Compound & Space group & System & Functional & Result \\
\hline
CsTeSe$_3$ & #14 & - & DD-r2SCANH with spin-orbit coupling & bandgap difference (lowest direct − fundamental, DD-r2SCANH) 0.23 eV \\
PrTa3O9 & P21/m & (10-2) surface & r²SCAN & H adsorption energy at an anion site 0.77 eV \\